Simulation summary

* Co2NiPt8 (C2/m): DFT-r2SCAN formation enthalpy -0.10 eV/atom
* NiTa2Te7 (C2/m, No. 12): r²SCAN+rVV10 formation enthalpy -0.34 eV/atom
* AgTlSbBr5 (C2/c, No. 15): r²SCAN+rVV10 formation enthalpy -0.64 eV/atom
* NbKS4 (C2/c, No. 15): r²SCAN+rVV10 formation enthalpy -1.04 eV/atom
* Al4Pd2Y3 (C2/m, No. 12): DFT-r2SCAN formation enthalpy -0.75 eV/atom
* Al2Zn4Ca (I4/mmm, No. 139): DFT-r2SCAN formation enthalpy -0.15 eV/atom
* AlCrNb (Amm2, No. 38): DFT-r2SCAN formation enthalpy -0.16 eV/atom
* La8ZnIn3 (Cmc21): DFT-r2SCAN formation enthalpy -0.43 eV/atom
* RhMo3Nb4 (Pmmm, No. 47): DFT-r2SCAN formation enthalpy -0.22 eV/atom
* SrLaRu2Ge2 (P4mm): DFT-r2SCAN formation enthalpy -0.63 eV/atom
* C18H20Cd2N10O12 (P-1, No. 2): r²SCAN+rVV10 formation enthalpy -0.46 eV/atom
* ZnNiScY (F-43m, No. 216): DFT-r2SCAN formation enthalpy -0.34 eV/atom
* cerium tetraboride (P4/mbm, No. 127): DFT-r2SCAN formation enthalpy -0.67 eV/atom
* Hf2ScCe3P6 (C2/m, No. 12): DFT-r2SCAN formation enthalpy -1.63 eV/atom
* GaCo4La2Ge3 (P-4m2, No. 115): DFT-r2SCAN formation enthalpy -0.44 eV/atom
* SrKRbH4 (I4mm, No. 107): r²SCAN+rVV10 formation enthalpy -0.39 eV/atom
* Sn3AuSr (Cmmm, No. 65): DFT-r2SCAN formation enthalpy -0.44 eV/atom
* Ta2Gd2O7Cl2 (C2/m, No. 12): DFT-r2SCAN formation enthalpy -3.26 eV/atom
* NbAlBa2S6 (R-3m, No. 166): DFT-r2SCAN formation enthalpy -1.67 eV/atom
* BaCuPaSe4 (P21/m): r²SCAN+rVV10 formation enthalpy -1.51 eV/atom
* ZnCo3Zr8 (C222, No. 21): DFT-r2SCAN formation enthalpy -0.15 eV/atom
* AlRhY (Pnma, No. 62): DFT-r2SCAN formation enthalpy -0.94 eV/atom
* Rb2LaReN4 (I-4): DFT-r2SCAN formation enthalpy -0.75 eV/atom
* La4Sb2PS (P2/m, No. 10): r²SCAN+rVV10 formation enthalpy -1.81 eV/atom